First-principles data

non-polar orthorhombic (Pbcn) Hf0.5Zr0.5O2 with S on 6.25% of the anion sites, stress-free, one quasi-random Hf16Zr16O60S4 cell; r2SCAN+rVV10; effective coordination number of Hf 5.6; mean bond length of Hf 2.092 Å; effective coordination number of Zr 5.5; mean bond length of Zr 2.109 Å; effective coordination number of O 2.9; mean bond length of O 2.096 Å
hydrogen interstitial (H_i) in amorphous In-Nb oxide with In:Nb = 5:1, charge -1, with H bonded to In at 1.75 Å, In at 2.14 Å, and 2.51 Å from the nearest O; r2SCAN meta-GGA (remark: a learned potential made the glass; this method's wavenumbers just missed their lab check); highest harmonic wavenumber of H 1733 cm-1; Bader charge of H -0.41 e
GeSe in the amorphous state, reaction Ge-Ge + H2S → Ge-SH + H-Ge of one molecule with one Ge-Ge bond, at one 2.6 Å bond picked as typical, with the attacked Ge bonded to 3 Se and 1 Ge, and the leaving Ge to 2 Se and 1 Ge at angles of 94° and 103° to the bond; transition-state theory on r2SCAN+rVV10 (remark: not checked against measurements; a learned potential made the glass; other bonds change too; may be several orders of magnitude too high; the attacked bond doesn't fully break; no tunnelling or back reaction); log10 of the rate per bond in s⁻¹ (in equilibrium with the gas at 1 bar, 25 °C) -27.0
Si0.5Ge0.5(100)-(2×1), with one H on each dimer atom, etch step (*Si)2(*SiH)Ge(OH) + H2O(g) + H2O(g) → (*Si)2Ge(OH)2 + *SiH2 + H2O(g) (H2O breaking the Ge-Si dimer bond, with a second H2O as the proton's relay), at the Ge that starts bonded to O at 1.81, Si at 2.40, Si at 2.41 and Si at 2.46 Å, whose 2.46 Å bond breaks, 1.22 nm² cell; r2SCAN+rVV10 (remark: one random arrangement of the alloy); zero-point correction to the co-adsorption energy of both molecules before reaction 0.20 eV; zero-point correction to the reaction energy (from the separated reactants to the separated products) 0.00 eV
SnO2 (P42/mnm) heavily doped with V to 1.1×10²¹ cm⁻³ (4.17% substitution of Sn), periodic array of neutral dopants, at the undoped r2SCAN lattice, no spin-orbit coupling; r2SCAN meta-GGA (remark: not checked against measurements); mean energy of the second-lowest minority-spin V d level in the conduction band (above the valence band edge) 3.71 eV; bottom of the second-lowest minority-spin V d level in the conduction band (above the valence band edge) 3.52 eV; top of the second-lowest minority-spin V d level in the conduction band (above the valence band edge) 4.03 eV; filling of the second-lowest minority-spin V d level in the conduction band 0.0 %; share on V of the second-lowest minority-spin V d level in the conduction band 71 %
vertical heterostructure of one ZrSe2 monolayer on one polar α-In2Se3-type Al2Se3 monolayer, 1×1 on 1×1 cells, the polar layer strained to fit, the polar layer's dipole away from ZrSe2, which lies on its sixfold side; rev-vdW-DF2 with spin-orbit coupling (remark: not checked against measurements); valence band maximum relative to the vacuum above (at Γ) -5.609 eV; share of the valence band maximum on layer 1 from the bottom 0.00 %; share of the valence band maximum on layer 2 from the bottom 100 %; conduction band minimum relative to the vacuum above (at M) -5.373 eV; share of the conduction band minimum on layer 1 from the bottom 4 %; share of the conduction band minimum on layer 2 from the bottom 96 %
bare C-type (bixbyite) In2O3(111), etch step *InCl + HCl(g) → *InCl-Cl + H (on 1 O) (HCl splitting its H-Cl bond; once the site has reacted with 1 HCl), 1.78 nm² cell; r2SCAN+rVV10; zero-point correction to the adsorption energy before reaction 0.04 eV
reaction Al(CH3CH(CH2)CH3)2* + Ni(tmeda)Cl2* → Al(CH3CH(CH2)CH3)2Cl* + Ni(tmeda)Cl* on Al/Ni-terminated NiAl(110), tmeda: tetramethylethylenediamine; harmonic transition-state theory on RPBE//rev-vdW-DF2 (remark: the path may rise further; only an estimate, as no saddle converged; further bonds break past the saddle); log10 of the forward rate constant in s⁻¹ (200 °C, per site at unit coverages) 4.6; log10 of the forward rate constant in s⁻¹ (300 °C, per site at unit coverages) 5.9; log10 of the forward rate constant in s⁻¹ (400 °C, per site at unit coverages) 6.8; log10 of the backward rate constant in s⁻¹ (300 °C, per site at unit coverages) 0.6
a-InZnO (In:Zn = 5:1), O atom (bonded to 2 In and 2 Zn; 3.95 Å from the defect) at interstitial H (charge +1; as a hydroxyl; nearest metals In at 2.6 Å, In at 2.6 Å, In at 2.6 Å, In at 2.8 Å and Zn at 2.8 Å); LAK on r2SCAN geometries (remark: such values missed their lab check; a learned potential made the glass; includes a lasting rearrangement of the glass; the sign means little, as η is near 1); quadrupole coupling C_Q of ¹⁷O 2.31 MHz
reaction Mo(CH3C(CH2)(CH3)N)((CH3)3CN)* → Mo((CH3)3CN)* + CH3C(CH2)(CH3)N* on Mo/Si-terminated tetragonal MoSi2(110); harmonic transition-state theory on RPBE//rev-vdW-DF2; log10 of the forward rate constant in s⁻¹ (200 °C) -4.4; log10 of the forward rate constant in s⁻¹ (300 °C) -1.3; log10 of the forward rate constant in s⁻¹ (400 °C) 0.8; log10 of the backward rate constant in s⁻¹ (300 °C, per site at unit coverages) 5.3
NH3* → NH2* + H* on Mo(321) already carrying 3.6 × 10¹⁴ N(CH3)2/cm², 1.11 nm² cell; rev-vdW-DF2; N-H distance in the transition state (breaking bond) 1.33 Å; magnitude of the transition state's imaginary frequency (rigid slab) 1285 cm-1; net Bader charge on the adsorbate in the transition state -0.34 e; zero-point correction to the forward barrier -0.19 eV
wurtzite aluminum nitride (P63mc, hexagonal), nearest-neighbor v(N)–Zr(Al) pair, charge 0, spin 1, about Cs symmetry, nucleus: N with 4 Al at 1.88 to 1.92 Å, 3.64 Å from the atom with the most spin, mean of 2 alike; DD-PBE0 on HSE06 geometries; isotropic ¹⁴N hyperfine coupling a 8.22 MHz; axial ¹⁴N hyperfine coupling b (A∥ = a + 2b) 1.10 MHz; quadrupole coupling eQVzz/h of ¹⁴N 0.17 MHz; net spin on the atom (in its Voronoi cell) 0.047 electrons
single quintuple layer of In2Se2Te in the α-In2Se3 type with Se-In-Se-In-Te atomic sheets from the bottom, the polar form is the one with its fourfold metal below, in a form that is polar, but stacked as AbBaC, on its own relaxed lattice; r2SCAN meta-GGA (remark: not checked against measurements); energy relative to the polar form 7.11 meV per 5-atom cell
an intermediate of the gas-phase ligand exchange CoCp2 + Al(CH3)3 → Co(CH3)Cp + Al(CH3)2Cp, doublet, with both the old and the new bonds; ωB97M-V//ωB97X-D3(BJ) (remark: not checked against measurements); enthalpy at 298 K relative to the separated reactants 18.5 kJ/mol
SiO2/Si3N4, N dangling bond (backed by two Si) (charge +1; spin moment 2 μB; 4.5 Å into the amorphous Si3N4 from the interface; nearest its centre are N at 0.0 Å, Si at 1.7 Å and Si at 1.7 Å) in a stack; PBEsol on HSE06 geometries (remark: atoms' shifts narrowly missed their lab check; one small model of the interface; its carriers may lie in a trap of the stack's own; this charge may be bound only by the small cell); initial-state N 1s binding-energy shift caused by the defect (one atom 3.4 Å from the defect's centre) 0.49 eV; initial-state Si 2p binding-energy shift caused by the defect (one atom 3.4 Å from the defect's centre) 0.31 eV
amorphous oxide with a metal composition of In:Ga:Zn = 2:1:3, Zn atom (bonded to 5 O; 3.52 Å from the defect) at interstitial H (charge +1; as a hydroxyl; nearest metals In at 2.4 Å, Zn at 2.4 Å, Zn at 2.5 Å, Zn at 2.6 Å and Zn at 2.7 Å); r2SCAN meta-GGA (remark: not checked against measurements; a learned potential made the glass; without the cell's charged background, about 0.2 eV higher per unit of positive charge; with the core hole its sign may differ); initial-state Zn 1s binding-energy shift (relative to its element's mean in the defect-free film) -0.48 eV; initial-state Zn 1s binding-energy shift (relative to the same atom without the defect) 0.04 eV